{"formula": "Ruddlesden-Popper Sr5Ti4O13 supercell (2 f.u.) in which Ca replaces 1 of the Sr atoms", "case": "sp. gr. P1, zero external stress", "xc": "r2SCAN+rVV10", "remark": "not checked against measurements", "effective coordination number of Ca": 7.2, "largest displacement of Ca from its ideal site [Å]": 0.17, "mean bond length of Ti [Å]": 1.950, "shortest bond of Ti [Å]": 1.902, "effective coordination number of Ti": 6, "largest displacement of Ti from its ideal site [Å]": 0.10}